Within PBEsol (partly with r2SCAN force constants) + T-matrix and Boltzmann transport, S on C's site in C [Fd-3m] (charge +2, no free-carrier scattering, 1e20 defects/cm³) (remark: the same calculation in r2SCAN missed its lab check on dopants that give free carriers; from a small supercell, whose images affect the defect strongly) is found to have an average defect scattering rate of 4 THz phonons from the force-constant difference alone of 0.030 ns⁻¹, an average defect scattering rate of 6 THz phonons from the force-constant difference alone of 0.17 ns⁻¹, an average defect scattering rate of 8 THz phonons from the force-constant difference alone of 0.58 ns⁻¹, an average defect scattering rate of 12 THz phonons from the force-constant difference alone of 3.5 ns⁻¹, an average defect scattering rate of 16 THz phonons from the force-constant difference alone of 23 ns⁻¹ and an average defect scattering rate of 24 THz phonons from the force-constant difference alone of 35 ns⁻¹. The point defect N_O in alpha-Ga2O3 [R-3c] (1×10²⁰ cm⁻³ of defects in the -1 charge state, neglecting phonon-carrier scattering) was studied in HSE06 (partly with r2SCAN force constants) + T-matrix and Boltzmann transport (remark: the same calculation in r2SCAN missed its lab check on dopants that give free carriers; the defect's scattering is probably a little low), where its average defect scattering rate of 1.5 THz phonons from the force-constant difference alone equals 0.13 ns⁻¹, its average defect scattering rate of 2 THz phonons from the force-constant difference alone equals 0.56 ns⁻¹, its average defect scattering rate of 3 THz phonons from the force-constant difference alone equals 7.3 ns⁻¹, its average defect scattering rate of 4 THz phonons from the force-constant difference alone equals 31 ns⁻¹, its average defect scattering rate of 6 THz phonons from the force-constant difference alone equals 22 ns⁻¹ and its average defect scattering rate of 8 THz phonons from the force-constant difference alone equals 47 ns⁻¹. The point defect Bi_Si in 3C-SiC [F-43m] (1×10²⁰ cm⁻³ of defects in the +1 charge state, neglecting phonon-carrier scattering) was studied in PBEsol (partly with r2SCAN force constants) + T-matrix and Boltzmann transport (remark: the same calculation in r2SCAN missed its lab check on dopants that give free carriers; the defect's scattering is probably a little low; from a small supercell, whose images affect the defect strongly), where its average defect scattering rate of 2 THz phonons from the force-constant difference alone equals 0.037 ns⁻¹, its average defect scattering rate of 3 THz phonons from the force-constant difference alone equals 0.27 ns⁻¹, its average defect scattering rate of 4 THz phonons from the force-constant difference alone equals 1.3 ns⁻¹, its average defect scattering rate of 6 THz phonons from the force-constant difference alone equals 18 ns⁻¹, its average defect scattering rate of 8 THz phonons from the force-constant difference alone equals 83 ns⁻¹ and its average defect scattering rate of 12 THz phonons from the force-constant difference alone equals 20 ns⁻¹. Within PBEsol (partly with r2SCAN force constants) + T-matrix and Boltzmann transport, the point defect Li_i in cubic BAs (1×10²⁰ cm⁻³ of defects in the +1 charge state, neglecting phonon-carrier scattering) (remark: the same calculation in r2SCAN missed its lab check on dopants that give free carriers) is found to have an average defect scattering rate of 1.5 THz phonons from the force-constant difference alone of 0.035 ns⁻¹, an average defect scattering rate of 2 THz phonons from the force-constant difference alone of 0.12 ns⁻¹, an average defect scattering rate of 3 THz phonons from the force-constant difference alone of 0.87 ns⁻¹, an average defect scattering rate of 4 THz phonons from the force-constant difference alone of 7.8 ns⁻¹, an average defect scattering rate of 6 THz phonons from the force-constant difference alone of 35 ns⁻¹ and an average defect scattering rate of 8 THz phonons from the force-constant difference alone of 36 ns⁻¹. Within PBEsol (partly with r2SCAN force constants) + T-matrix and Boltzmann transport, the point defect Cu_i in wurtzite GaN (1×10²⁰ cm⁻³ of defects in the +1 charge state, neglecting phonon-carrier scattering) (remark: the same calculation in r2SCAN missed its lab check on dopants that give free carriers; the defect's scattering is probably a little low) is found to have an average defect scattering rate of 1 THz phonons from the force-constant difference alone of 0.033 ns⁻¹, an average defect scattering rate of 1.5 THz phonons from the force-constant difference alone of 0.21 ns⁻¹, an average defect scattering rate of 2 THz phonons from the force-constant difference alone of 0.88 ns⁻¹, an average defect scattering rate of 3 THz phonons from the force-constant difference alone of 8.7 ns⁻¹, an average defect scattering rate of 4 THz phonons from the force-constant difference alone of 70 ns⁻¹ and an average defect scattering rate of 6 THz phonons from the force-constant difference alone of 92 ns⁻¹. Within r2SCAN + T-matrix and Boltzmann transport, the point defect O_P in zinc blende InP [F-43m] (1×10²⁰ cm⁻³ of defects in the +1 charge state, neglecting phonon-carrier scattering) (remark: this method missed its lab check on dopants that give free carriers; the defect's scattering is probably a little low; the change in the bonds probably reaches beyond the atoms calculated) is found to have an average defect scattering rate of 0.5 THz phonons from the force-constant difference alone of 0.0038 ns⁻¹, an average defect scattering rate of 1 THz phonons from the force-constant difference alone of 0.21 ns⁻¹, an average defect scattering rate of 1.5 THz phonons from the force-constant difference alone of 3.3 ns⁻¹, an average defect scattering rate of 2 THz phonons from the force-constant difference alone of 26 ns⁻¹ and an average defect scattering rate of 3 THz phonons from the force-constant difference alone of 26 ns⁻¹. Within r2SCAN + T-matrix and Boltzmann transport, Sb on Zn's site in wurtzite ZnO [P63mc] (charge +1, no free-carrier scattering, 1e20 defects/cm³) (remark: this method missed its lab check on dopants that give free carriers; the defect's scattering is probably a little low; the longest shear waves are probably too slow) is found to have an average defect scattering rate of 0.5 THz phonons from the force-constant difference alone of 0.59 ns⁻¹ and an average defect scattering rate of 1 THz phonons from the force-constant difference alone of 11 ns⁻¹. Within PBEsol (partly with r2SCAN force constants) + T-matrix and Boltzmann transport, the point defect Ti_Ge in α-Ge (charge state 0, 1×10²⁰ defects per cm³) (remark: the same calculation in r2SCAN missed its lab check; from a small supercell, whose images affect the defect strongly; the host's gap nearly or wholly closes in this functional) is found to have an average defect scattering rate of 0.5 THz phonons from the force-constant difference alone of 0.27 ns⁻¹, an average defect scattering rate of 1 THz phonons from the force-constant difference alone of 6.9 ns⁻¹, an average defect scattering rate of 1.5 THz phonons from the force-constant difference alone of 170 ns⁻¹, an average defect scattering rate of 2 THz phonons from the force-constant difference alone of 120 ns⁻¹, an average defect scattering rate of 3 THz phonons from the force-constant difference alone of 69 ns⁻¹ and an average defect scattering rate of 4 THz phonons from the force-constant difference alone of 7.2 ns⁻¹. Within PBEsol (partly with r2SCAN force constants) + T-matrix and Boltzmann transport, the point defect Al_Si in diamond cubic Si (1×10²⁰ cm⁻³ of defects in the -1 charge state, neglecting phonon-carrier scattering) (remark: the same calculation in r2SCAN missed its lab check on dopants that give free carriers) is found to have an average defect scattering rate of 1 THz phonons from the force-constant difference alone of 0.030 ns⁻¹, an average defect scattering rate of 1.5 THz phonons from the force-constant difference alone of 0.16 ns⁻¹, an average defect scattering rate of 2 THz phonons from the force-constant difference alone of 0.61 ns⁻¹, an average defect scattering rate of 3 THz phonons from the force-constant difference alone of 24 ns⁻¹, an average defect scattering rate of 4 THz phonons from the force-constant difference alone of 79 ns⁻¹ and an average defect scattering rate of 6 THz phonons from the force-constant difference alone of 44 ns⁻¹. Within PBEsol (partly with r2SCAN force constants) + T-matrix and Boltzmann transport, the point defect Al_Hf in baddeleyite-type HfO2 (1×10²⁰ cm⁻³ of defects in the -1 charge state, neglecting phonon-carrier scattering) (remark: the same calculation in r2SCAN missed its lab check on dopants that give free carriers; the defect's scattering is probably a little low; the host's anharmonic force constants fit less well than usual) is found to have an average defect scattering rate of 1.5 THz phonons from the force-constant difference alone of 4.9 ns⁻¹, an average defect scattering rate of 2 THz phonons from the force-constant difference alone of 35 ns⁻¹, an average defect scattering rate of 3 THz phonons from the force-constant difference alone of 77 ns⁻¹, an average defect scattering rate of 4 THz phonons from the force-constant difference alone of 62 ns⁻¹, an average defect scattering rate of 6 THz phonons from the force-constant difference alone of 67 ns⁻¹ and an average defect scattering rate of 8 THz phonons from the force-constant difference alone of 83 ns⁻¹. Within r2SCAN + T-matrix and Boltzmann transport, the point defect N_i in zinc blende Ge0.5Si0.5 (ordered cell, defect charge -1, defect density 1e20 cm⁻³, scattering by free carriers not included) (remark: this method missed its lab check on dopants that give free carriers; the real, disordered material conducts heat much less well) is found to have an average defect scattering rate of 0.5 THz phonons from the force-constant difference alone of 0.019 ns⁻¹, an average defect scattering rate of 1 THz phonons from the force-constant difference alone of 0.34 ns⁻¹, an average defect scattering rate of 1.5 THz phonons from the force-constant difference alone of 2.4 ns⁻¹, an average defect scattering rate of 2 THz phonons from the force-constant difference alone of 18 ns⁻¹, an average defect scattering rate of 3 THz phonons from the force-constant difference alone of 68 ns⁻¹ and an average defect scattering rate of 4 THz phonons from the force-constant difference alone of 55 ns⁻¹. Within HSE06 (partly with r2SCAN force constants) + T-matrix and Boltzmann transport, the point defect C_P in zinc blende BP (1×10²⁰ cm⁻³ of defects in the -1 charge state, neglecting phonon-carrier scattering) (remark: the same calculation in r2SCAN missed its lab check on dopants that give free carriers; from a small supercell, whose images affect the defect strongly) is found to have an average defect scattering rate of 1.5 THz phonons from the force-constant difference alone of 0.00087 ns⁻¹, an average defect scattering rate of 2 THz phonons from the force-constant difference alone of 0.0037 ns⁻¹, an average defect scattering rate of 3 THz phonons from the force-constant difference alone of 0.032 ns⁻¹, an average defect scattering rate of 4 THz phonons from the force-constant difference alone of 0.16 ns⁻¹, an average defect scattering rate of 6 THz phonons from the force-constant difference alone of 1.6 ns⁻¹ and an average defect scattering rate of 8 THz phonons from the force-constant difference alone of 7.6 ns⁻¹.